Simulation summary

When C1 Ge2 Sn1 V2 (I-4m2) is calculated with r²SCAN, the energy of formation is 0.28 eV per atom.
When Mg1 S6 Zn5 (R3) is calculated with SevenNet-0 (machine-learned potential), the energy of formation is -0.90 eV per atom.
When SrZrO3 (Pnma) is measured, the formation enthalpy is -422.6 kcal/mol (298 K). We ran r²SCAN on tetragonal SrZrO3 (I4/mcm) and found that its energy of formation is -3.64 eV per atom.
When Ag1 La1 O1 S1 (I-4m2) is calculated with GGA-PBE, the energy of formation is -1.52 eV per atom.